First-principles data

The etch reaction AlF3(s) + Htfac(g) → AlF2(tfac)(g) + HF(g) (tfac = trifluoroacetylacetonate) of bulk AlF3 (R-3c) was studied in r²SCAN+rVV10, where its overall reaction energy, normalised to the number of atoms removed equals 2.39 eV. The reaction Hf* + 4 F* + 4 CF3COOH(g) → Hf vacancy + Hf(CF3COO)4(g) + 4 HF(g) at a top Hf atom (originally bonded to 6 F; already out on the surface, 6.3 Å from its lattice site) on fluorinated (-111) surface of monoclinic HfO2 with 18.3 F atoms per nm² (restructured surface, 1.31 nm² supercell) was studied in rev-vdW-DF2//r²SCAN+rVV10 (remark: r2SCAN+rVV10 missed its lab check on which materials etch; the surface has many rebuilt forms, and lower ones may exist; the surface is metastable, as it has a lower form), where its overall reaction energy, normalised to the number of atoms removed equals 2.93 eV.